hybrid DFT (HSE06) gives Bi2O2Se (I4/mmm) (-2.4% uniaxial strain along [100]) a theoretical VBM–CBM gap of 1.10 eV.

vdW-DF-C09 gives TiSnZrS3Se3 (R3) (remark: doubtful: the gap is so narrow that the bands may be crossed or inverted) a theoretical VBM–CBM gap of 0.07 eV.

hybrid DFT (HSE06) predicts that CsHBr₂ (I4/mcm, tetragonal) (+1.5% [110]/[001] shear strain) has a theoretical VBM–CBM gap of 5.66 eV.

hybrid DFT (HSE06) gives Rb₂LiNF₆ (Fm-3m, cubic) a theoretical VBM–CBM gap of 4.09 eV.

DFT (r2SCAN) gives In₂B₂Al₃P₇ (R3m, rhombohedral) (using the In₂B₂Al₃As₇ cell parameters) a theoretical VBM–CBM gap of 0.27 eV.

DFT (PBEsol) gives TiPdGe (P-62m) a theoretical VBM–CBM gap of 0.00 eV.

HISS gives Ba5Mg (C2/m) a theoretical VBM–CBM gap of 0.00 eV.

hybrid DFT (HSE06) predicts that SnAl₂C (R-3m, rhombohedral) (using the GaAl₂C cell parameters) has a theoretical VBM–CBM gap of 0.00 eV.

DFT (PBEsol) predicts that MgCeNi₂P₂ (P-3m1, trigonal) has a theoretical VBM–CBM gap of 0.00 eV.

hybrid DFT (HSE06) gives ordered Mn₈Sn₀.₅Ge₀.₅ (C2/m, monoclinic) (+2.4% uniaxial deformation along [010]) a theoretical VBM–CBM gap of 0.00 eV.

hybrid DFT (HSE06) gives Ir₂NiCu₂Al₅ (Cm, monoclinic) a theoretical VBM–CBM gap of 0.00 eV.

hybrid DFT (HSE06) gives Al6N2P3As (P3m1) a theoretical VBM–CBM gap of 0.19 eV.

hybrid DFT (HSE06) predicts that chalcopyrite AgAlTe₂ (P = 1.5 GPa) has a theoretical VBM–CBM gap of 2.20 eV. In experiments on AgAlTe2 (chalcopyrite, I-42d) at ambient pressure, the band gap is 2.27 eV (300 K).

DD-r2SCANH predicts that CSe₂ (Cmce, orthorhombic) (P = 0.5 GPa) has a theoretical VBM–CBM gap of 3.85 eV.

sX-LDA predicts that hcp Ru (P6₃/mmc, hexagonal) (-1.6% (0001) biaxial strain) has a theoretical VBM–CBM gap of 0.00 eV. As measured, unstrained Ru (hexagonal, P63/mmc) has a band gap of 0 eV (a metal, no gap).

hybrid DFT (HSE06) gives SnSb₂Se₂Te₂ (Imm2, orthorhombic) a theoretical VBM–CBM gap of 0.00 eV.